First-principles data

Na2Mg3Pb2 (space group Ibam), pair: Mg Na
functional: a learned potential
energy cost of the most favorable two-atom site exchange from a machine learning interatomic potential, in cells relaxed by that potential and not by DFT: 0.31 eV
lowest alternative site-ordering energy with the crystal as zero, by MLIP on cells optimised with the MLIP and not DFT (smallest cells, or any cell when clearly below zero): 21 meV atom⁻¹

Hf2Ta4W7 (space group R-3m), pair: Ta W
functional: a learned potential
energy cost of the most favorable two-atom site exchange from a machine learning interatomic potential, in cells relaxed by that potential and not by DFT: 0.39 eV
lowest alternative site-ordering energy with the crystal as zero, by MLIP on cells optimised with the MLIP and not DFT (smallest cells, or any cell when clearly below zero): 30 meV atom⁻¹

LuTaRu4Sn2 (space group P4/mmm), pair: Lu Ta
functional: a learned potential
energy cost of the most favorable two-atom site exchange from a machine learning interatomic potential, in cells relaxed by that potential and not by DFT: 0.15 eV
lowest alternative site-ordering energy with the crystal as zero, by MLIP on cells optimised with the MLIP and not DFT (smallest cells, or any cell when clearly below zero): -3 meV atom⁻¹